DFT results

FeMnNi<sub>3</sub> (Imm2) by DFT-PBEsol -> lattice constant a 2.493 Å, lattice constant b 3.448 Å, lattice constant c 12.59 Å, density 8.803 g/cm³, mean distance to the nearest neighbour 2.456 Å, mean distance from Fe to its 12 nearest neighbours 2.481 Å